Computed values

Crystal, Space group, Case, Method, Remark, net μ_spin per cell [Bohr magnetons], Largest on-site spin moment [Bohr magnetons]
orthorhombic SrPtO₃, "Cmcm, no. 63", "neutral point defect Hᵢ, supercell size: 30 atoms", PBEsol, "doubtful: the moment doesn't fit the electron count, so bands are partly filled on this k-mesh", 0.744, 0.180